An O atom (bonded to 2 Ga and 1 Zn; 3.45 Å from the defect) at an O vacancy (charge +2; the missing O was bonded to 2 Ga and 1 Zn; nearest metals Ga at 1.8 Å, Ga at 2.0 Å, Zn at 2.3 Å, Zn at 3.0 Å and Zn at 3.7 Å) in a-InGaZnO$_4$ at a low density of 5.24 g/cm³ was studied in r2SCAN (remark: not checked against measurements; a learned potential made the glass; includes a lasting rearrangement of the glass; without the cell's charged background, about 0.2 eV higher per unit of positive charge; with the core hole its sign may differ), where its initial-state O 1s core-level binding energy shift relative to the O average in the defect-free film equals -0.07 eV and its O 1s binding energy shift in the initial-state approximation, relative to the same atom without the defect equals -0.06 eV.